Calculated properties

compound & symmetry & system & theory & FWHM of the defect emission band at 300 K [eV] & defect Huang-Rhys factor S \\
\hline
C5H7ON3S·3H2O & P-1 & Si on C's site & the study of a defect (r2SCAN+rVV10, along one configuration coordinate) & 0.63 & 3.7 \\